Computed values

tetragonal Cs₂NbO₃F in I4mm by BLYP (remark: doubtful) -> electron band mass 0.45 mₑ
tetragonal ordered Ba₀.₅Sr₀.₅Cl₂ in P4/mmm, +2.4% equibiaxial strain in (110), other strain components zero by HSE -> electron band mass 0.45 mₑ